Simulation summary

Task: estimate the MACE-MPA-0 (machine-learned potential) result for YFe3 in R-3m (+1.6% biaxial strain in the (0001) plane).
Answer: elastic strain energy 4.288 meV atom⁻¹ and mean biaxial stress (tension positive) 2.752 GPa

Q: What does MACE-MPA-0 (machine-learned potential) give for Al2NbS8Ta in C2, #5 (biaxially strained by -3% in the (001) plane)?
A: The elastic strain energy is 5.146 meV atom⁻¹ and the mean biaxial stress (tension positive) is -1.031 GPa.

Task: estimate the DFT-PBEsol result for ordered In0.5Ga0.5N in Cm, #8 (uniaxial strain ε = -1% along [001]).
Answer: elastic strain energy 0.782 meV atom⁻¹ and stress along the uniaxial loading direction (positive for tension) -1.787 GPa

Q: What does MACE-MPA-0 (machine-learned potential) give for rhodplumsite (Pb2Rh3S2) (biaxially strained by +1% in the (0001) plane)?
A: The elastic strain energy is 1.939 meV atom⁻¹ and the mean biaxial stress (tension positive) is 1.552 GPa.